Relaxed structures from a DFT study of an As vacancy near the interface of Al2O3 on In0.5Ga0.5As(110)

They can include metastable forms and reference structures, such as a clean host or a free molecule. Learned potentials proposed many of the starting structures, and made any amorphous part.

A periodic cell (Al60As53Ga30H4In24O90, charge -3), relaxed in HSE06:
261
Lattice="11.849 0 0 0 12.4576 0 0.4713 -0.3127 30.4117" pbc="T T T"
As 1.656 8.265 0.205
As 7.421 8.265 0.223
As 1.657 0.023 0.325
As 1.558 4.161 0.346
As 7.823 4.177 0.475
Ga 3.083 6.182 0.527
Ga 9.078 1.981 0.787
Ga 8.947 6.459 0.771
Ga 8.987 10.05 0.761
As 7.774 12.32 0.84
Ga 2.753 10.331 0.879
Ga 2.744 2.143 0.959
H 8.583 12.3 2.124
In 0.309 8.216 2.482
In 6.077 8.216 2.515
In 0.191 12.395 2.537
In 6.122 4.185 2.578
As 4.438 6.178 2.596
As 4.469 2.133 2.662
As 10.514 2.058 2.736
In 0.302 4.139 2.698
As 10.477 6.199 2.659
As 4.426 10.278 2.665
As 10.5 10.258 2.653
In 5.873 12.424 2.763
As 7.687 8.227 4.597
As 1.716 -0.04 4.675
As 7.699 4.106 4.655
Ga 3.118 6.087 4.7
As 1.731 8.191 4.672
Ga 3.023 10.304 4.748
Ga 9.011 10.309 4.668
As 7.668 12.408 4.689
Ga 9.094 2.04 4.84
Ga 3.057 2.111 4.755
Ga 9.124 6.166 4.81
As 1.636 4.118 5.01
In 11.852 0.017 6.715
As 4.518 1.952 6.727
In 6.053 4.076 6.721
As 4.526 6.194 6.699
In 11.841 8.139 6.682
In 6.073 8.258 6.662
As 10.354 10.313 6.718
As 10.555 2.28 6.826
As 10.561 5.869 6.803
As 4.436 10.299 6.764
In 6.067 12.344 6.757
In 1.266 4.068 8.024
Ga 2.859 2.02 8.601
Ga 2.87 6.115 8.557
Ga 9.022 1.967 8.74
Ga 9.018 6.15 8.714
As 1.642 8.259 8.721
As 7.632 4.052 8.808
As 7.61 8.209 8.773
Ga 2.984 10.287 8.794
Ga 8.95 10.293 8.769
As 1.645 12.321 8.762
As 7.606 -0.086 8.851
In 11.817 4.037 10.526
As 4.305 6.088 10.671
In 11.888 -0.085 10.827
As 4.273 1.985 10.76
In 5.916 4.024 10.784
In 5.931 8.138 10.787
In 11.88 8.18 10.779
As 4.405 10.263 10.835
As 10.291 10.279 10.847
In 5.908 -0.052 10.855
As 10.248 1.957 10.916
As 10.25 6.126 10.889
As 1.6 4.03 12.749
Ga 3.006 6.075 12.75
As 1.668 8.181 12.842
Ga 8.788 10.297 12.812
Ga 8.843 1.926 12.925
Ga 3.003 1.978 12.89
As 7.457 4.016 12.941
Ga 8.827 6.094 12.882
As 7.47 8.169 12.935
Ga 3.07 10.247 12.901
As 1.685 12.311 12.908
As 7.415 -0.101 13.018
In 11.764 8.174 14.765
As 10.191 10.231 14.813
In 11.804 12.27 14.845
As 10.394 1.973 14.899
In 11.977 4.035 14.898
As 10.275 6.038 14.905
As 4.25 6.091 14.914
In 5.868 4.022 15.034
In 5.907 8.13 15.037
As 4.415 10.267 15.039
As 4.341 1.922 15.088
In 6.108 -0.091 15.33
Ga 2.49 6.334 16.636
Ga 2.688 9.928 16.746
As 7.793 3.854 16.909
Ga 8.927 10.256 16.914
Ga 2.745 1.93 16.975
Ga 8.941 6.026 16.959
As 1.569 12.208 16.977
Ga 9.407 1.845 17.129
As 1.003 8.187 17.066
As 7.531 8.066 17.168
As 1.386 4.134 17.264
As 7.774 -0.034 17.425
O 3.511 6.651 18.234
H 3.443 9.456 18.209
H 7.104 3.87 18.258
O 10.354 9.972 18.289
O 10.623 2.717 18.408
O 9.906 5.502 18.807
O 3.391 1.465 18.89
Al 11.198 4.312 18.933
O 10.443 0.402 19.131
O 4.968 4.111 19.105
Al 11.045 11.31 19.194
Al 2.114 0.147 19.295
Al 3.856 8.008 19.335
Al 3.798 5.368 19.374
Al 7.07 8.479 19.613
O 5.262 9.103 19.585
Al 9.771 9.117 19.742
O 8.087 9.898 19.694
O 0.832 11.17 19.791
Al 11.127 1.779 19.93
O 8.798 7.678 19.867
Al 4.01 2.732 19.954
O 6.315 11.608 20.095
O 2.802 4.139 20.209
Al 9.009 6.04 20.231
O 3.269 11.286 20.218
O 1.099 1.372 20.253
O 2.325 8.394 20.325
O 5.942 2.348 20.415
Al 6.229 4.072 20.354
O 4.563 6.638 20.375
Al 4.925 10.639 20.388
O 7.351 5.42 20.508
O 0.78 5.778 20.473
Al 1.961 10.116 20.55
O 10.94 3.608 20.656
O 11.316 8.551 20.699
Al 6.349 0.726 20.762
O 10.104 10.726 20.781
Al 8.152 11.237 20.756
Al 0.851 7.443 20.918
O 8.073 0.568 21.131
O 6.745 7.985 21.396
Al 1.694 4.665 21.476
Al 5.9 6.401 21.532
O 3.553 2.174 21.648
O 10.694 1.244 21.709
Al 1.858 1.82 21.768
O 9.864 5.95 21.847
O 5.406 4.588 21.851
Al 11.232 9.961 21.975
O 5.263 0.448 22.075
O 5.021 10.222 22.149
Al 9.041 1.45 22.246
Al 10.275 4.222 22.193
O 1.249 9.977 22.167
O 7.794 10.521 22.396
O 1.15 3.239 22.489
O 8.791 3.184 22.605
Al 6.506 9.28 22.557
O 2.641 5.465 22.732
O 0.611 7.142 22.745
O 1.439 0.541 22.952
Al 4.836 2.008 22.97
Al 10.669 7.177 22.988
Al 11.493 0.45 23.059
O 5.186 6.654 23.12
O 10.458 8.906 23.193
Al 4.341 5.076 23.313
O 11.085 11.265 23.292
Al 4.796 11.655 23.263
O 8.984 0.472 23.72
O 11.169 4.416 23.697
Al 2.007 9.7 23.736
O 6.49 2.017 23.864
Al 1.995 6.659 23.92
O 2.93 8.219 23.855
Al 8.003 11.419 23.943
O 4.315 3.455 24.015
O 4.114 0.784 24.147
Al 7.649 3.344 24.104
O 3.229 10.955 24.146
O 6.192 8.747 24.187
O 6.31 11.751 24.188
Al 0.501 3.025 24.274
O 11.219 1.588 24.369
Al 4.567 7.677 24.401
Al 2.372 0.59 24.481
O 6.965 4.787 24.649
O 10.159 6.727 24.612
Al 10.759 10.067 24.595
O 2.098 2.276 24.929
O 3.648 6.054 24.901
O 0.735 9.717 24.917
O 8.908 10.318 24.953
Al 9.547 1.319 25.238
Al 11.275 5.364 25.249
Al 6.078 0.737 25.257
O 8.863 2.958 25.348
O 0.948 6.419 25.395
Al 3.732 2.816 25.548
O 12.129 3.866 25.832
Al 6.597 8.521 25.907
O 2.076 -0.148 26.046
O 7.775 0.529 25.959
Al 3.351 11.091 26.002
O 7.575 7.029 26.074
O 4.866 8.19 26.12
Al 9.326 7.051 26.159
O 5.061 1.84 26.31
Al 6.896 5.331 26.287
O 4.977 11.481 26.283
O 10.813 10.339 26.361
Al 3.818 5.637 26.635
O 3.029 4.009 26.714
O 10.258 5.672 26.756
O 2.563 9.747 26.819
Al 0.69 9.973 26.775
Al 9.034 10.124 26.782
O 10.138 1.465 26.879
O 7.186 9.842 26.908
O 5.411 5.463 27.055
Al 1.218 6.84 27.149
Al 9.036 3.082 27.161
Al 1.354 3.685 27.225
O 9.497 8.395 27.273
O 2.938 6.994 27.412
O 7.778 4.335 27.48
Al 3.776 8.597 27.509
O 12.188 8.301 27.571
Al 7.978 0.377 27.729
Al 5.806 10.765 27.667
O 0.989 2.008 27.826
Al 1.796 0.338 27.878
O 0.798 5.279 27.938
O 0.541 11.464 27.953
O 9.123 11.498 27.959
Al 5.01 1.242 28.065
O 3.456 0.553 28.197
O 6.333 -0.091 28.266
Al 11.126 1.88 28.27
O 8.096 2.022 28.275
O 10.451 3.537 28.309
Al 10.911 5.236 28.362
O 4.799 9.605 28.447
Al 10.706 8.273 28.63
Al 10.769 11.504 28.802
Al 7.012 3.347 28.874
O 5.484 2.609 28.978
O 10.571 6.633 29.338
O 10.759 0.71 29.49
O 10.614 9.835 29.475
H 4.559 5.821 29.722

A periodic cell (Al60As53Ga30H4In24O90, net moment 1 μB), relaxed in HSE06:
261
Lattice="11.849 0 0 0 12.4576 0 0.4713 -0.3127 30.4117" pbc="T T T"
As 1.637 8.238 0.219
As 7.375 8.245 0.224
As 1.648 -0.004 0.335
As 7.809 4.132 0.448
As 1.579 4.152 0.353
Ga 3.079 6.181 0.553
Ga 9.083 1.915 0.679
Ga 8.918 6.434 0.693
Ga 8.955 10.022 0.743
Ga 2.739 10.306 0.864
As 7.756 12.287 0.858
Ga 2.733 2.116 0.965
H 8.579 12.287 2.133
In 6.122 4.176 2.532
In 0.288 8.22 2.469
In 6.082 8.201 2.52
In 0.179 12.368 2.512
In 0.242 4.131 2.62
As 4.438 6.167 2.633
As 10.455 6.2 2.608
As 4.44 10.263 2.634
As 10.497 2.033 2.673
As 4.454 2.137 2.703
As 10.468 10.248 2.655
In 5.852 12.421 2.736
As 7.676 4.115 4.646
As 1.75 8.214 4.647
As 7.671 8.234 4.627
As 1.737 12.398 4.642
As 7.627 -0.034 4.692
Ga 9.039 2.045 4.7
Ga 3.133 6.135 4.723
Ga 9.087 6.172 4.692
Ga 3.078 10.302 4.702
Ga 9.006 10.321 4.67
Ga 3.028 2.076 4.76
As 1.652 4.13 4.916
In 11.946 -0.013 6.673
In 6.072 8.249 6.705
In 0.106 8.263 6.684
As 4.476 10.329 6.729
As 10.378 10.351 6.717
In 6.07 -0.06 6.785
As 4.483 2.06 6.774
As 10.432 2.102 6.759
In 6.102 4.15 6.753
As 10.444 6.139 6.777
As 4.472 6.181 6.771
In 0.284 4.126 7.295
As 7.65 -0.042 8.847
Ga 3.306 1.653 8.85
Ga 9.048 2.001 8.805
As 7.705 4.107 8.806
Ga 2.972 6.164 8.763
Ga 9.042 6.224 8.807
As 1.687 8.292 8.763
As 7.655 8.272 8.783
Ga 3.094 10.303 8.769
Ga 9.015 10.344 8.782
As 1.663 12.354 8.79
In 0.258 4.101 10.335
In 6.077 4.148 10.841
As 10.446 6.14 10.842
As 4.444 6.178 10.776
In 6.052 8.239 10.844
As 4.483 10.333 10.798
As 10.362 10.347 10.844
In 6.057 -0.049 10.919
In 11.944 -0.02 10.905
As 4.47 2.057 10.928
As 10.416 2.095 10.858
In 11.963 8.273 10.852
As 1.704 4.101 12.683
Ga 3.1 6.156 12.822
Ga 8.913 10.357 12.845
As 1.75 -0.084 12.932
Ga 9.005 2.062 12.913
Ga 9.041 6.158 12.912
As 7.635 8.218 12.927
As 1.758 8.259 12.886
Ga 3.155 10.324 12.861
As 7.607 0.012 13.006
Ga 3.058 2.032 12.994
As 7.607 4.123 12.97
In 11.844 -0.102 14.875
As 10.466 2.072 14.915
In 12.058 4.119 14.872
As 4.36 6.166 14.943
In 11.958 8.339 14.919
As 10.27 10.298 14.855
As 4.602 10.396 14.854
As 10.448 6.185 14.965
In 6.01 8.206 15.006
As 4.434 2.016 15.117
In 5.983 4.099 15.058
In 6.232 0.018 15.289
Ga 2.606 6.457 16.672
Ga 3.044 10.317 16.719
As 1.626 -0.088 16.903
As 7.882 3.888 16.922
Ga 8.926 10.288 16.923
Ga 2.79 2.045 16.999
Ga 9.016 6.059 16.973
As 1.393 8.502 17.126
Ga 9.522 1.866 17.197
As 1.457 4.258 17.228
As 7.566 8.091 17.151
As 7.818 0.024 17.42
H 3.999 10.445 17.983
H 7.118 4.001 18.222
O 3.57 6.62 18.32
O 10.319 9.973 18.291
O 10.759 2.779 18.415
O 9.946 5.527 18.826
O 3.384 1.451 18.883
Al 11.287 4.39 19.025
O 10.448 0.441 19.076
O 4.977 4.051 19.136
Al 10.977 11.318 19.216
Al 2.09 0.132 19.273
Al 3.789 5.273 19.397
Al 3.849 7.837 19.561
Al 7.028 8.435 19.607
O 5.151 9.016 19.571
Al 9.727 9.089 19.725
O 8.037 9.862 19.686
O 0.79 11.161 19.721
Al 11.14 1.793 19.939
O 8.749 7.646 19.858
Al 4.011 2.671 19.983
O 6.26 11.557 20.065
O 2.766 4.073 20.212
Al 8.989 6.013 20.235
O 3.193 11.269 20.242
O 1.09 1.349 20.256
O 2.29 8.358 20.341
Al 4.848 10.603 20.324
O 5.927 2.287 20.416
Al 6.228 4.004 20.399
O 0.722 5.706 20.413
O 7.338 5.369 20.526
O 4.516 6.493 20.508
Al 1.882 10.097 20.531
O 10.919 3.593 20.693
O 11.273 8.52 20.671
Al 6.308 0.663 20.762
O 10.059 10.71 20.771
Al 8.092 11.184 20.768
Al 0.784 7.387 20.9
O 8.034 0.507 21.121
O 6.685 7.937 21.381
Al 1.655 4.611 21.477
Al 5.924 6.313 21.595
O 10.66 1.199 21.694
O 3.533 2.135 21.666
Al 1.84 1.777 21.78
O 5.433 4.497 21.911
O 9.821 5.918 21.853
Al 11.174 9.927 21.976
O 5.229 0.402 22.076
O 1.182 9.947 22.148
O 4.969 10.178 22.101
Al 9.003 1.397 22.235
Al 10.21 4.183 22.214
O 7.746 10.47 22.397
O 1.124 3.195 22.501
Al 6.443 9.243 22.541
O 8.738 3.131 22.603
O 2.612 5.426 22.713
O 0.562 7.071 22.712
O 1.401 0.5 22.955
Al 4.808 1.96 22.989
Al 10.622 7.135 22.993
Al 11.454 0.411 23.053
O 5.182 6.583 23.163
O 10.418 8.864 23.188
Al 4.748 11.597 23.238
Al 4.309 5.019 23.33
O 11.034 11.228 23.291
O 8.934 0.425 23.715
O 11.123 4.378 23.699
Al 1.955 9.655 23.715
O 2.879 8.171 23.826
O 6.439 1.958 23.886
Al 1.954 6.608 23.91
Al 7.948 11.375 23.949
O 4.266 3.406 24.036
Al 7.591 3.288 24.11
O 3.194 10.889 24.13
O 4.073 0.728 24.153
O 6.128 8.718 24.173
O 6.249 11.682 24.187
Al 0.452 2.985 24.275
O 11.173 1.547 24.364
Al 4.516 7.638 24.395
Al 2.331 0.562 24.48
O 10.11 6.693 24.613
Al 10.713 10.03 24.596
O 6.925 4.738 24.658
O 3.587 6.016 24.901
O 0.689 9.677 24.911
O 2.049 2.237 24.954
O 8.864 10.271 24.955
Al 9.501 1.271 25.228
Al 11.221 5.327 25.246
Al 6.001 0.663 25.268
O 8.814 2.907 25.349
O 0.897 6.382 25.385
Al 3.689 2.777 25.568
O 12.069 3.829 25.832
Al 6.545 8.491 25.892
O 2.04 -0.2 26.034
O 7.713 0.463 25.958
Al 3.312 11.03 25.97
O 7.521 6.998 26.069
O 4.813 8.159 26.112
Al 9.27 7.019 26.153
O 5.005 1.791 26.332
Al 6.844 5.296 26.287
O 4.922 11.456 26.298
O 10.769 10.304 26.372
Al 3.773 5.604 26.633
O 2.985 3.978 26.726
O 10.206 5.644 26.757
O 2.514 9.708 26.817
Al 0.649 9.937 26.768
Al 8.98 10.088 26.781
O 10.087 1.41 26.876
O 7.132 9.805 26.908
O 5.363 5.429 27.067
Al 1.173 6.8 27.134
Al 8.977 3.035 27.153
Al 1.308 3.653 27.205
O 9.447 8.358 27.279
O 2.89 6.956 27.422
O 7.723 4.291 27.483
Al 3.73 8.559 27.5
O 12.148 8.262 27.58
Al 7.914 0.329 27.721
Al 5.751 10.721 27.674
Al 1.751 0.317 27.817
O 0.941 1.981 27.824
O 0.749 5.241 27.939
O 0.496 11.453 27.959
O 9.07 11.457 27.972
Al 4.953 1.197 28.08
O 3.386 0.534 28.236
Al 11.079 1.849 28.245
O 6.277 -0.138 28.287
O 8.043 1.974 28.275
O 10.395 3.498 28.308
Al 10.861 5.195 28.345
O 4.74 9.564 28.46
Al 10.661 8.239 28.618
Al 10.718 11.472 28.782
Al 6.952 3.301 28.858
O 5.432 2.554 29.015
O 10.517 6.59 29.347
O 10.696 0.698 29.5
O 10.574 9.802 29.483
H 4.599 5.825 29.791

A periodic cell (Al60As53Ga30H4In24O90, charge -2, net moment 1 μB), relaxed in HSE06:
261
Lattice="11.849 0 0 0 12.4576 0 0.4713 -0.3127 30.4117" pbc="T T T"
As 1.595 8.328 0.221
As 7.368 8.323 0.197
As 1.562 4.195 0.289
As 1.619 0.073 0.351
As 7.786 4.206 0.464
Ga 3.035 6.253 0.512
Ga 9.04 1.998 0.747
Ga 8.895 6.506 0.698
Ga 8.947 10.09 0.748
Ga 2.704 10.384 0.901
As 7.724 12.357 0.862
Ga 2.708 2.183 1.005
H 8.541 12.345 2.141
In 0.247 8.295 2.488
In 6.043 8.286 2.491
In 0.153 -0.019 2.553
In 0.206 4.195 2.559
In 6.083 4.226 2.556
As 4.418 6.238 2.564
As 10.416 6.266 2.602
As 10.465 2.099 2.713
As 4.396 10.341 2.667
As 10.423 10.327 2.679
In 5.831 0.037 2.778
As 4.409 2.195 2.75
As 7.612 8.308 4.602
As 1.687 -0.002 4.694
As 7.621 4.156 4.671
Ga 3.119 6.183 4.659
Ga 9.009 6.234 4.684
As 1.708 8.261 4.653
Ga 8.926 10.409 4.698
As 7.556 0.064 4.771
Ga 9.04 2.114 4.799
As 1.627 4.197 4.807
Ga 3.024 10.355 4.756
Ga 3.004 2.138 4.851
As 4.442 6.214 6.708
As 10.367 6.196 6.735
In 6.033 8.271 6.705
In 11.873 8.33 6.685
As 10.313 10.422 6.723
In 11.896 0.063 6.766
As 10.507 2.275 6.822
In 5.975 4.106 6.756
As 4.433 10.353 6.778
In 5.902 0.062 6.859
As 4.242 2.127 6.99
In 0.48 4.451 7.284
Ga 2.699 5.986 8.501
As 1.648 8.255 8.724
As 7.599 -0.056 8.843
Ga 9.027 1.994 8.801
As 7.618 4.058 8.802
Ga 9.018 6.137 8.807
As 7.608 8.198 8.795
Ga 3.011 10.29 8.812
Ga 8.929 10.302 8.781
As 1.648 12.334 8.834
Ga 2.701 2.119 9.144
In 0.501 3.658 10.303
As 4.26 6.026 10.616
In 5.943 4.025 10.822
As 10.517 5.85 10.771
In 5.913 8.072 10.796
In 11.886 8.091 10.773
As 4.43 10.228 10.848
As 10.286 10.187 10.843
As 10.359 1.944 10.887
In 5.998 12.32 10.914
In 11.876 12.263 10.882
As 4.409 1.912 10.958
As 1.689 3.965 12.778
Ga 3.056 6.032 12.751
Ga 9.002 5.975 12.785
As 1.703 8.134 12.82
Ga 8.825 10.21 12.825
Ga 8.939 1.904 12.918
As 7.535 3.974 12.928
As 7.563 8.044 12.872
Ga 3.095 10.209 12.917
As 1.719 12.273 12.937
Ga 3.084 1.926 13.029
As 7.521 12.308 13.034
In 11.821 8.127 14.758
As 10.238 10.172 14.815
As 10.446 1.929 14.914
In 12.015 3.994 14.902
As 10.33 5.999 14.888
As 4.312 6.052 14.902
In 11.847 12.215 14.882
In 5.946 3.994 15.033
In 6.006 8.06 15
As 4.501 10.204 15.011
As 4.432 1.885 15.164
In 6.177 -0.143 15.338
Ga 2.546 6.305 16.627
Ga 2.765 9.897 16.73
As 7.848 3.822 16.913
Ga 8.969 10.217 16.91
Ga 2.8 1.916 17.009
Ga 8.982 5.997 16.951
As 1.068 8.166 17.048
As 1.655 12.178 16.966
Ga 9.46 1.81 17.153
As 7.574 8.035 17.162
As 1.434 4.113 17.256
As 7.827 -0.077 17.43
H 7.115 3.865 18.238
O 3.55 6.63 18.23
H 3.49 9.436 18.201
O 10.381 9.95 18.294
O 10.677 2.715 18.407
O 9.939 5.495 18.802
O 3.411 1.448 18.91
Al 11.238 4.314 18.953
O 10.472 0.399 19.111
O 4.991 4.093 19.114
Al 11.05 11.297 19.204
Al 2.129 0.125 19.302
Al 3.873 7.989 19.336
Al 3.824 5.352 19.378
Al 7.085 8.459 19.614
O 5.282 9.083 19.583
Al 9.781 9.101 19.743
O 8.098 9.881 19.692
O 0.842 11.158 19.787
Al 11.146 1.771 19.934
O 8.808 7.661 19.859
Al 4.027 2.72 19.97
O 6.322 11.598 20.092
O 2.816 4.13 20.209
Al 9.025 6.023 20.222
O 3.278 11.262 20.214
O 1.113 1.357 20.255
O 2.329 8.374 20.314
O 5.953 2.333 20.428
Al 6.247 4.055 20.368
O 4.575 6.625 20.383
Al 4.936 10.62 20.383
O 7.368 5.401 20.505
O 0.777 5.752 20.455
Al 1.966 10.096 20.548
O 10.943 3.596 20.662
O 11.321 8.537 20.699
Al 6.352 0.709 20.775
O 10.112 10.719 20.778
Al 8.154 11.223 20.751
Al 0.852 7.421 20.906
O 8.078 0.553 21.131
O 6.762 7.968 21.399
Al 1.701 4.654 21.473
Al 5.913 6.388 21.539
O 10.698 1.229 21.707
O 3.559 2.171 21.66
Al 1.865 1.813 21.771
O 9.871 5.94 21.842
O 5.423 4.578 21.861
Al 11.238 9.953 21.976
O 5.258 0.433 22.078
O 5.027 10.205 22.144
Al 9.045 1.439 22.245
Al 10.272 4.211 22.196
O 1.254 9.967 22.165
O 7.799 10.512 22.394
O 1.152 3.232 22.49
O 8.789 3.172 22.607
Al 6.513 9.267 22.555
O 2.647 5.457 22.728
O 0.613 7.121 22.733
O 1.443 0.536 22.956
Al 4.84 1.996 22.98
Al 10.671 7.171 22.98
Al 11.497 0.444 23.062
O 5.189 6.647 23.122
O 10.465 8.9 23.194
Al 4.347 5.067 23.315
O 11.089 11.259 23.292
Al 4.796 11.635 23.26
O 8.983 0.465 23.724
O 11.167 4.408 23.698
Al 2.006 9.692 23.737
O 6.484 2.002 23.871
Al 1.995 6.65 23.913
O 2.926 8.21 23.851
Al 7.999 11.413 23.94
O 4.315 3.45 24.022
Al 7.638 3.333 24.105
O 3.238 10.936 24.148
O 4.117 0.77 24.155
O 6.191 8.742 24.185
O 6.305 11.733 24.19
Al 0.497 3.024 24.277
O 11.218 1.584 24.372
Al 4.564 7.674 24.396
Al 2.373 0.6 24.482
O 6.954 4.778 24.649
O 10.153 6.724 24.605
Al 10.757 10.064 24.596
O 2.096 2.28 24.937
O 3.646 6.051 24.903
O 0.733 9.714 24.921
O 8.906 10.312 24.951
Al 9.543 1.317 25.237
Al 11.267 5.362 25.245
Al 6.05 0.713 25.269
O 8.856 2.954 25.349
O 0.942 6.419 25.389
Al 3.729 2.826 25.557
O 12.119 3.868 25.836
Al 6.592 8.523 25.904
O 2.074 -0.149 26.041
O 7.757 0.523 25.965
Al 3.353 11.09 25.995
O 7.567 7.029 26.073
Al 9.318 7.056 26.148
O 4.859 8.193 26.115
O 5.042 1.837 26.324
Al 6.885 5.332 26.283
O 4.974 11.502 26.29
O 10.81 10.351 26.365
Al 3.813 5.644 26.638
O 3.021 4.019 26.723
O 10.247 5.678 26.752
O 2.558 9.754 26.82
Al 0.687 9.98 26.774
Al 9.025 10.131 26.778
O 10.127 1.466 26.883
O 7.177 9.846 26.907
O 5.405 5.464 27.065
Al 1.209 6.847 27.136
Al 9.022 3.08 27.16
Al 1.345 3.696 27.229
O 9.491 8.401 27.266
O 2.927 7.002 27.414
O 7.764 4.333 27.477
Al 3.772 8.601 27.499
O 12.18 8.307 27.575
Al 7.961 0.378 27.73
Al 5.8 10.766 27.671
Al 1.785 0.35 27.849
O 0.977 2.015 27.825
O 0.781 5.293 27.939
O 0.537 11.476 27.961
O 9.11 11.501 27.962
Al 4.989 1.236 28.075
O 3.436 0.541 28.223
O 6.32 -0.092 28.282
Al 11.115 1.888 28.269
O 8.082 2.024 28.281
O 10.436 3.544 28.315
Al 10.895 5.243 28.353
O 4.789 9.607 28.446
Al 10.694 8.287 28.624
Al 10.757 11.514 28.792
Al 6.986 3.349 28.859
O 5.463 2.604 28.991
O 10.535 6.64 29.337
O 10.732 0.721 29.495
O 10.595 9.847 29.482
H 4.514 5.921 29.711
